First-principles data

When In3Al6BC2 (C2/m) is calculated with SevenNet-l3i5 (machine-learned potential), the isotropic shear modulus μ (Hill approximation) is 21.35 GPa, the Hill-averaged Young's modulus is 57.36 GPa, the highest Γ-point phonon frequency of the simulation cell is 775.5 cm-1, the Poisson's ratio ν_H in the Hill approximation is 0.343, the speed of sound (longitudinal, polycrystalline) is 4.601 km/s and the aggregate shear-wave velocity V_S is 2.248 km/s.
When a (111) slab of cubic NbW (Fd-3m) (18.5 Å film) is calculated with hybrid DFT (HSE06), the workfunction is 3.59 eV.
We ran WC on the S(O) defect in rutile-type WO2 (12.5% S) (remark: doubtful: the cells may differ in a second way, such as a distortion that only some of them made, so their differences needn't come from the stated change) and found that its density of states within about 0.4 eV of the Fermi energy is 0.327 states/eV per atom.
When the (101) surface of CoPd4Al5 (P4/mmm) (8.7 Å film) is calculated with DFT (r2SCAN), the magnetic moment per atom is 0.06 μB/atom.